Computed values

formula	space group	functional	hole mass (harmonic mean over directions) [m_e]
K$_{2}$MgH$_{3}$F	Immm	r²SCAN	1.743